Calculated properties

At the r2SCAN+D3(BJ) level, TiNBr (space group R-3m) shows a lowest ω_opt(Γ) (< 0 if imaginary) of 85.00 1/cm. At the BEEF-vdW level, WTaTiC3 (space group P-6) shows a lowest ω_opt(Γ) (< 0 if imaginary) of 90.74 1/cm.